Computed values

| Formula | Case | Functional | Remark | In-Cl distance at the transition state (a bond that the reaction forms) [Å] | Cl-Cl distance at the transition state (a bond that the reaction breaks) [Å] | Lower bound on the transition state's imaginary frequency [cm-1] |
|---|---|---|---|---|---|---|
| unpassivated InAs(110) surface | etch step *InCl2 + Cl2(g) → *InCl2-Cl + Cl (on 1 As) (Cl2 splitting its Cl-Cl bond; once the site has reacted with 2 Cl2), surface unit cell of 1.57 nm² | r²SCAN+rVV10 | the saddle covers only a later part of the step; the saddle may be that of another motion | 6.74 | 2.12 | 16 |